DFT results

single oxygen vacancy with an added NH unit near the amorphous SiO2/amorphous InGaZnO4 heterointerface, 1.2 Å into the amorphous InGaZnO4 from interface 2 / HISS (remark: one site in one model; a metastable level in HSE06; the glass itself may hold the carrier; the same calculation in HSE06 missed its lab check) / transition level above valence band of amorphous InGaZnO4 (+1/0): 0.90 eV
oxygen vacancy (V_O) close to the interface between amorphous Al2O3 and amorphous InGaZnO4, 6.6 Å into the amorphous InGaZnO4 from interface 2 / HISS (remark: one site in one model; the glass itself may hold the carrier; includes a wider rearrangement of the stack; a lower structure may be missing; the same calculation in HSE06 missed its lab check) / transition level above valence band of amorphous InGaZnO4 (+2/0): 3.01 eV